Calculated properties

[PBEsol on r²SCAN geometries] TaN (P-6m2, hexagonal), interstitial Ir atom (Ir_i) (remark: not checked against measurements; it pushes an atom of N off its site): E_sol(Ir) vs. bulk Ir = 12.38 eV
[optB86b-vdW on r²SCAN geometries] Al3Nb (I4/mmm, tetragonal), Zn incorporated on the Nb sublattice (ZnNb), rich limits set by the pure elements or spontaneous vacancies, ignoring other compounds (remark: not checked against measurements): Zn impurity formation energy in the Nb-rich limit, referenced to bulk Zn = 2.87 eV, Zn impurity formation energy in the Al-rich limit, referenced to bulk Zn = 1.19 eV
[rev-vdW-DF2 on r²SCAN+rVV10 geometries] SnO2 with an amorphous structure, one Ar atom, at one cell's lowest site, centred 2.3 Å from the nearest atom of the undisturbed glass, closest contact Ar to O 2.60 Å (remark: not checked against measurements; a learned potential made the glass): insertion energy (from the gas phase, negative when bound) = 1.17 eV
[RPBE on rescaled r²SCAN geometries] TiC (Fm-3m), interstitial F, most stable site, F takes a site of C and pushes that atom out, F next to 6 Ti and 1 C, host C displaced off the lattice sites, F taken from HF with release of H2 (remark: not checked against measurements): E_sol (no ZPE) = 2.12 eV, energy of dissolution (r2SCAN ZPVE included) = 2.07 eV
[optB86b-vdW on r²SCAN geometries] Ni3Si (Pm-3m, cubic), Mg incorporated on the Si sublattice (MgSi) (remark: not checked against measurements): solution energy of Mg relative to bulk Mg and bulk Si = 1.53 eV
[HSE06 on r²SCAN geometries] amorphous TiSi2O6 with one added Ru atom, charge +1, Fermi level at mid-gap, mean over cells' lowest sites (remark: not checked against measurements; a learned potential made the glass; charge or spin leaves the guest in some cells): solution energy referenced to the isolated Ru atom = -3.31 eV
[r2SCAN] Os (P63/mmc, hexagonal), substitutional Be dopant (BeOs) (remark: not checked against measurements): E_sol(Be) vs. bulk Be = 1.01 eV
[PBEsol on rescaled r²SCAN geometries] TaTiN2 (I41/amd, tetragonal), O trapped at a vacancy of Ta, O next to 1 Ti and 2 Ta and 3 N, one Ti atom moved from its own site to a site of Ta, including the vacancy's formation, O taken from O2 gas, removed Ta referred to the pure element (remark: not checked against measurements; the real crystal is probably full of vacancies, unlike this ideal one): E_sol (no ZPE) = 0.74 eV, energy of dissolution (r2SCAN ZPVE included) = 0.81 eV
[PBEsol on r²SCAN geometries] amorphous InGaZnO4 with one added Pt atom, charge +2, Fermi level at mid-gap, mean over cells' lowest sites (remark: not checked against measurements; a learned potential made the glass): E_sol vs. bulk Pt = 0.05 eV, solution energy referenced to the isolated Pt atom = -6.36 eV
[r2SCAN] Pd2Si (P-62m), Cd on Si's site, the lowest of the inequivalent sites, rich limits set by the pure elements or spontaneous vacancies, ignoring other compounds (remark: not checked against measurements): Cd impurity formation energy in the Pd-rich limit, referenced to bulk Cd = -1.11 eV, Cd impurity formation energy in the Si-rich limit, referenced to bulk Cd = 0.97 eV
[r2SCAN] MoC (P-6m2), V on Mo's site (remark: not checked against measurements): solution energy of V relative to bulk V and bulk Mo = 0.04 eV
[rev-vdW-DF2 on r²SCAN+rVV10 geometries] InGaZnO4 with an amorphous structure, one Ne atom, at one cell's lowest site, centred 2.53 Å from the nearest atom of the undisturbed glass, closest contact Ne to O 2.62 Å (remark: not checked against measurements; a learned potential made the glass): insertion energy (from the gas phase, negative when bound) = 0.22 eV
[optB86b-vdW on r²SCAN geometries] Nb2N (P-31m, trigonal), interstitial Mg atom (Mg_i) (remark: not checked against measurements): E_sol(Mg) vs. bulk Mg = 6.57 eV
[r2SCAN] AlRh (Pm-3m, cubic), Ar trapped at a vacancy of Al, Ar next to 8 Rh and 6 Al, including the vacancy's formation, Ar taken from Ar gas, removed Al referred to the pure element (remark: not checked against measurements): E_sol (no ZPE) = 8.37 eV, solution energy E_sol including zero-point energy = 8.42 eV
[DD-PBE0 on r²SCAN geometries] an extra Ir atom in amorphous SiO2 of ordinary density, built by bond switching, charge +3, Fermi level at mid-gap, mean over cells' lowest sites (remark: not checked against measurements; the glass is a bond-switching model): solution energy referenced to the isolated Ir atom = 3.72 eV
[r2SCAN] W2C (P-31m, trigonal), Ir incorporated on the W sublattice (IrW), rich limits set by the pure elements or spontaneous vacancies, ignoring other compounds (remark: not checked against measurements): Ir impurity formation energy in the W-rich limit, referenced to bulk Ir = 1.12 eV, Ir impurity formation energy in the C-rich limit, referenced to bulk Ir = 1.07 eV